{"compound": "chalcopyrite LiGaSe2", "method": "PBEsol", "static refractive index n(0) averaged over directions": 2.447, "optical anisotropy Δn (n_e − n_o)": 0.097}
{"compound": "trigonal CaMg2As2", "space_group": "#164", "method": "PBEsol", "static refractive index n(0) averaged over directions": 3.025}
{"compound": "CdBeSSe", "space_group": "P3m1", "method": "PBEsol", "static refractive index n(0) averaged over directions": 2.498}
{"compound": "trigonal HfSiC2", "space_group": "#156", "method": "PBEsol", "static refractive index n(0) averaged over directions": 3.462}